Simulation summary

SiOCH, modeled as methylated amorphous SiO2 with 2.8 Si-CH3 and 1.4 OH per nm², reaction OH* + Si(OH)(OtBu)3 → C12H27O4Si* + H2O (Si(OH)(OtBu)3 = tris(tert-butoxy)(hydroxy)silane), A = 1.45 nm² per cell by r2SCAN+rVV10 (remark: one patch of a glass that a learned potential made; the slab may have a lower form) → dTS(H–O) of the bond formed in the reaction 1.15 Å, dTS(Si–O) of the bond formed in the reaction 1.87 Å, O–H separation at the saddle point for the bond that breaks 1.28 Å, Si–O separation at the saddle point for the bond that breaks 1.81 Å, lower bound on the imaginary frequency of the transition state 959 cm⁻¹